Within HSE06+D3(BJ), C4O6 (P21/c) is found to have a theoretical E_g of 5.05 eV.

Within DFT (LDA), 2H-NbS2 (P63/mmc) (+3% [11-20] uniaxial strain, lateral dimensions fixed) is found to have a density of electronic states g(E) within roughly 0.2 eV on either side of the Fermi level of 0.965 states/eV per atom, a strain-induced change in total energy of 9.631 meV atom⁻¹ and a σ_uniaxial (tensile > 0) of 5.529 GPa.